Within SCAN+rVV10, BaYAlO$_4$ in I4mm, #107 is found to have a ΔH$_f$ of -3.48 eV per atom.

Within PET-OMat-S (machine-learned potential), Ta2CrCu in P4/mmm is found to have a ΔH$_f$ of 0.05 eV per atom.

Within BEEF-vdW, TaWV$_2$C$_4$ in C2/m, #12 is found to have a ΔH$_f$ of -0.34 eV per atom.

In$_2$SbSe in R$\bar{3}$m, #166 was studied in HSE (remark: doubtful: it includes the strain energy of another functional's geometry), where its ΔH$_f$ equals -0.24 eV per atom.

Within TM, NbCu$_7$ in Fm$\bar{3}$m, #225 is found to have a ΔH$_f$ of 0.24 eV per atom.

Within HSE, Lu$_4$NO$_3$ in Pm$\bar{3}$m, #221 is found to have a ΔH$_f$ of -2.51 eV per atom.

Within GGA-PBEsol, HfFeRhTl in F$\bar{4}$3m, #216 is found to have a ΔH$_f$ of -0.21 eV per atom.

Within rev-vdW-DF2, Zr2Pt3S5Se5 in P3m1 is found to have a ΔH$_f$ of -0.88 eV per atom.

NbMnSb in P4/nmm, #129 was studied in RPA@r2SCAN, where its ΔH$_f$ equals -0.12 eV per atom.

Within r²SCAN, VFe2Ni3 in P4/mmm (remark: doubtful: it includes the strain energy of another functional's geometry) is found to have a ΔH$_f$ of -0.11 eV per atom.

C$_{10}$H$_{10}$F$_4$N$_2$Zn in P2$_1$/c, #14 was studied in OFR2 (remark: doubtful: it includes the strain energy of another functional's geometry), where its ΔH$_f$ equals -0.48 eV per atom.

Hf$_2$NbSnS$_8$ in P2/m, #10 was studied in TPSS (remark: doubtful: it includes the strain energy of another functional's geometry), where its ΔH$_f$ equals -1.11 eV per atom.

MnHfSb$_2$ in P$\bar{3}$m1, #164 was studied in HSE, where its ΔH$_f$ equals -0.47 eV per atom.

SrFeSn$_2$Ge in I4mm, #107 was studied in GGA-PBEsol, where its ΔH$_f$ equals -0.31 eV per atom.

In$_2$B$_2$N$_3$As in Imm2, #44 was studied in rev-vdW-DF2, where its ΔH$_f$ equals 0.11 eV per atom.

Within HSE, IrRh3 in Pm-3m is found to have a ΔH$_f$ of -0.03 eV per atom.

Within AM05, W$_2$C in Pnma, #62 (remark: doubtful: it includes the strain energy of another functional's geometry) is found to have a ΔH$_f$ of -0.06 eV per atom. Experiment gives W2C (hexagonal) a formation enthalpy of -26.4 kJ/mol (298 K).

ordered HgSe$_{0.5}$Te$_{0.5}$ in P3m1, #156 was studied in r²SCAN, where its ΔH$_f$ equals -0.20 eV per atom.

Within vdW-DF3-opt1, Ti$_4$InSn in P$\bar{6}$m2, #187 is found to have a ΔH$_f$ of -0.26 eV per atom.

Within GGA-PBEsol, Ag$_2$ScAsSe$_4$ in Imma, #74 is found to have a ΔH$_f$ of -0.56 eV per atom.

Within GGA-PBEsol, YMnFeSi$_2$ in F222, #22 (chemically ordered, F222) is found to have a ΔH$_f$ of -0.70 eV per atom.

Within r²SCAN, Sn$_2$Zr$_2$O in P4/mmm, #123 is found to have a ΔH$_f$ of -0.86 eV per atom.

Within RPA@PBEsol, W$_2$RuB$_2$ in P4/mbm, #127 (remark: doubtful: it includes the strain energy of another functional's geometry) is found to have a ΔH$_f$ of -0.24 eV per atom.

Within r²SCAN, NiWSe4 in P2/c is found to have a ΔH$_f$ of -0.22 eV per atom.